1. a-InGaZnO₄ at a low density of 5.24 g/cm³, hydroxyl's O at interstitial H (charge -1; with two electrons trapped on metals): LAK ΔSCF on r²SCAN geometries (remark: a learned potential made the glass; some sites may ionize in a larger cell; some sites aren't minima in HSE06; most sites include a lasting rearrangement of the glass; most sites are probably less stable than at charge +1) site-to-site variation (1σ) in the O 1s core-level shift across 32 sites 0.42 eV
2. amorphous Ga-Zn oxide (Ga:Zn = 2:1), hydroxyl's O at interstitial H (charge -1; with two electrons trapped on metals): HSE06 ΔSCF on r²SCAN geometries (remark: a learned potential made the glass; most sites include a lasting rearrangement of the glass; most sites are probably less stable than at charge +1) site-to-site variation (1σ) in the O 1s core-level shift across 6 sites 0.52 eV
3. amorphous In-Ga-Zn oxide (In:Ga:Zn = 5:1:6), hydroxyl's O at an O vacancy holding two H (charge +2): r²SCAN ΔSCF (remark: a learned potential made the glass; some sites include a lasting rearrangement of the glass) site-to-site variation (1σ) in the O 1s core-level shift across 4 sites 0.34 eV
4. amorphous 1:1:4 indium-gallium-zinc oxide, O atom (of those within 4 Å) whose 1s level changes most at interstitial H (charge -1): r²SCAN ΔSCF (remark: not checked against measurements; a learned potential made the glass; some sites include a lasting rearrangement of the glass; most sites probably have a lower form) site-to-site variation (1σ) in the O 1s core-level shift across 16 sites 0.55 eV